Calculated properties

compound & case & theory & remark & min. Ir-Ir bond distance [Å] & maximum bond distance r_max(Ir–Ir) [Å] & iridium–oxygen bond distance to the adsorbate [Å] \\
\hline
bare Ir(111) surface & surface Ir atom (bonded to 9 Ir, and to O of the adsorbate; 0.1 Å above the adsorbate-free surface's top heavy atom; one of 6 alike) beside reacted O3 (split into O2 (on Ir) and O (on Ir)), adsorption density 0.98 nm⁻² & r²SCAN+rVV10 & other products may be lower & 2.66 & 2.78 & 2.03 \\